First-principles data

compound	space group	system	method	theoretical minimum vertical band gap [eV]
hexagonal lanthanum oxysulfide	-	(112̄0) slab, film thickness 4.0 Å	HSE06@PBE	4.108
InGa₅Te₃Se₃	No. 8	-	HISS	2.070
Lu4Hf3O12	P-1	(110) surface, 7.8 Å film	HSE06	5.177
Zr₂TiSn₂Se₁₀	No. 12	2D form, thickness of 2 layers	r2SCAN	0.596